Computed values

[HISS] Mo3Pt12Al (P4/mmm), on the lattice of Cr3Pt12Al: calculated band gap = 0.0 eV
[hybrid DFT (HSE06)] CoCu6Al7 (No. 10), biaxially strained by +0.75% in the (001) plane: calculated band gap = 0.0 eV
[DD-RSH-CAM] GaNbF8 (Amm2), on the lattice of InNbF8: calculated band gap = 9.1 eV
[evGW0@r2SCAN] InAl3SbAs3 (Pmm2): calculated band gap = 1.7 eV